formula  symmetry  system  method  remark  IP [eV]  observed
argutite (GeO2)  -  (110) facet, 6.3 Å slab  PBE  -  8.03  -
MgBeO2  #156  (11-20) facet, 13.5 Å slab  HSE06@PBE  -  6.53  -
ordered GaTe0.5Se0.5  #160  2D slab, number of layers: 3  SCAN  doubtful  4.51  -
stishovite (SiO2)  P42/mnm  (110) surface, 8.8 Å film  HSE06@PBE  -  9.06  SiO2 (amorphous): ionisation energy 9.4 eV